First-principles data

[r2SCAN meta-GGA] As2 H1 K1 O6 (#14): maximum polar-mode LO frequency ωLO = 3266 1/cm
[r2SCAN meta-GGA] sodium tetrafluoroaurate(III) (NaAuF₄) (#140), at 300 K: intragranular κ_lat along the a axis (grain size 100 nm) = 1.3 W/m·K, lattice contribution to the thermal conductivity along b within one grain of size 100 nm = 1.3 W/m·K, c-axis lattice thermal conductivity of a single 100 nm grain = 1.4 W/m·K
[r²SCAN+U] Hf1 O6 V2 (#12), at 600 K: median phonon mean free path for heat conduction = 12 nm, median group speed of heat-conducting phonon modes = 3.1 km/s, median heat-carrier lifetime = 3.6 ps
[HSE06 hybrid DFT] Ca2 La1 N4 V1 (#31): ε∞ = 5.40, index of refraction (n) = 2.32, double refraction = 0.153, electronic zero-frequency reflectivity R(0) = 0.159, electronic polarizability volume = 18.8 Å³ per formula unit
[r2SCAN meta-GGA] K1 La1 P2 S6 (#14), at 600 K: frequency at 50% cumulative lattice thermal conductivity = 31 1/cm, frequency at 90% cumulative lattice thermal conductivity = 61 1/cm
[r²SCAN+U+rVV10] Co1 Mn5 O12 (#12), at 600 K: frequency at 50% cumulative lattice thermal conductivity for 100 nm grains = 175 1/cm, frequency at 90% cumulative lattice thermal conductivity for 100 nm grains = 347 1/cm
[HSE06+SOC] Al1 Cu1 O8 S2 (#12), p-type conduction (remark: The holes are so heavy that they may hop rather than move in bands, which the calculation assumes): maximum PF/τ at 300 K = 6.2 ×10¹⁰ W/(m K² s), maximum PF/τ at 600 K = 4.4 ×10¹⁰ W/(m K² s), maximum PF/τ at 900 K = 3.2 ×10¹⁰ W/(m K² s)
[r2SCAN meta-GGA] B4 La5 N9 (#57), at 300 K: frequency at 50% cumulative lattice thermal conductivity for 100 nm grains = 54 1/cm, frequency at 90% cumulative lattice thermal conductivity for 100 nm grains = 184 1/cm
[r²SCAN+U] nickelous sulfate (NiSO₄) (#31), at 300 K: cubic force at classical thermal amplitudes (% of harmonic) = 13, percent of heat-carrying phonon scattering due to four-phonon processes = 6, Wigner coherence term as a percentage of total κL = 3
[r²SCAN+rVV10 and r²SCAN] Ag3TaTe2Se2 (Cmm2): elastic constant C44 = 7.3 GPa, elastic constant C55 = 5.7 GPa, elastic constant C66 = 16.4 GPa
[r²SCAN+SOC] ordered In₀.₅Ga₀.₅O (#166), p-type conduction (remark: The undoped crystal's own electrons and holes change the coefficient by 10 μV/K or more up to 10¹⁹ per cm³ at 300 K, up to 10²⁰ at 600 K and up to 10²⁰ at 900 K, and the second set's often at heavier doping and lower temperature too. Those values hang on the overlap, and on giving electrons and holes the same relaxation time. r2SCAN can close a real gap. HSE06 gives these bands a gap of 0.05 eV): S (900 K, doping 1e+18 cm⁻³) = 35 μV K⁻¹, S (900 K, doping 1e+19 cm⁻³) = 39 μV K⁻¹, S (900 K, doping 1e+20 cm⁻³) = 59 μV K⁻¹
[r²SCAN+U] Na2 Ni1 O2 (#36), at 600 K: frequency at 50% cumulative lattice thermal conductivity for 100 nm grains = 121 1/cm, frequency at 90% cumulative lattice thermal conductivity for 100 nm grains = 302 1/cm
[HSE06+SOC] Na2 O2 Pt1 (#71), CB electrons: S (300 K, doping 1e+18 cm⁻³) = -613 μV K⁻¹, S (300 K, doping 1e+19 cm⁻³) = -416 μV K⁻¹, S (300 K, doping 1e+20 cm⁻³) = -224 μV K⁻¹, S (300 K, doping 1e+21 cm⁻³) = -62 μV K⁻¹
[r2SCAN meta-GGA] Ba1 Ge2 Hf1 O7 (#5), at 600 K: cubic force at classical thermal amplitudes (% of harmonic) = 22, percent of heat-carrying phonon scattering due to four-phonon processes = 13, Wigner coherence term as a percentage of total κL = 19
[r²SCAN+SOC] C₈HCsN₄O₂ (#2), p-type conduction: S (600 K, doping 1e+18 cm⁻³) = 740 μV K⁻¹, S (600 K, doping 1e+19 cm⁻³) = 542 μV K⁻¹, S (600 K, doping 1e+20 cm⁻³) = 344 μV K⁻¹, S (600 K, doping 1e+21 cm⁻³) = 146 μV K⁻¹
[r²SCAN+rVV10] ordered AlSb₀.₅P₀.₅ (#115), at 300 K: lattice thermal conductivity (kL) = 44 W/m·K, lattice thermal conductivity without isotope scattering = 45 W/m·K, lattice contribution to the thermal conductivity with 100 nm grains = 15 W/m·K, lattice contribution to the thermal diffusivity = 29 mm²/s, CV = 1.48 MJ/(m³ K), heat-capacity-weighted anharmonic phonon linewidth as a percentage of frequency = 0.37
[r2SCAN meta-GGA] Cd1 Cu2 Ge1 S2 Te2 (#5): vibrational free energy at 50 K = 28 meV/atom, vibrational free energy at 100 K = 23 meV/atom, vibrational free energy at 200 K = 0.0 meV/atom, vibrational free energy at 298 K = -34 meV/atom, vibrational free energy at 600 K = -181 meV/atom, vibrational free energy at 1000 K = -435 meV/atom
[r2SCAN meta-GGA] TiNiSi-type MnCoGe: average linear CTE at 1000 K = 14.1 10⁻⁶/K
[r²SCAN+rVV10] Ba3Te2S (P-3m1), at 600 K: κL,a = 1.5 W/m·K, κph ∥ b = 1.5 W/m·K, κ_lat (c axis) = 1.8 W/m·K
[HSE06+SOC] Au2 Se4 Sn1 Sr1 (#23), CB electrons: max. power factor/τ (Seebeck magnitude ≥ 100 μV/K, T = 300 K) = 3.6 ×10¹⁰ W/(m K² s)
[r²SCAN+SOC] ordered W₀.₅Mo₀.₅Se₂ (#187), p-type conduction (remark: The undoped crystal's own electrons and holes change the coefficient by 10 μV/K or more up to 10¹⁸ per cm³ at 900 K, and the second set's often at heavier doping and lower temperature too. Those values hang on the gap, and on giving electrons and holes the same relaxation time. r2SCAN usually makes a gap too narrow. HSE06 gives these bands a gap of 1.30 eV): S (900 K, doping 1e+18 cm⁻³) = 410 μV K⁻¹, S (900 K, doping 1e+19 cm⁻³) = 453 μV K⁻¹, S (900 K, doping 1e+20 cm⁻³) = 262 μV K⁻¹, S (900 K, doping 1e+21 cm⁻³) = 103 μV K⁻¹
[r²SCAN and HSE06] Ag1 F5 Pd2 (#12): strongest IR peak position = 505 1/cm, band strength A of the most intense IR absorption = 381 km/mol, total infrared intensity = 1490 km/mol, maximum polar-mode LO frequency ωLO = 559 1/cm
[r2SCAN meta-GGA] rhodium(IV) fluoride (RhF₄) (#43), at 300 K: frequency at 50% cumulative lattice thermal conductivity for 100 nm grains = 57 1/cm, frequency at 90% cumulative lattice thermal conductivity for 100 nm grains = 137 1/cm
[r²SCAN+SOC] ZnS (P3m1), electrons: S (300 K, doping 1e+18 cm⁻³) = -286 μV K⁻¹, S (300 K, doping 1e+19 cm⁻³) = -113 μV K⁻¹, S (300 K, doping 1e+20 cm⁻³) = -27 μV K⁻¹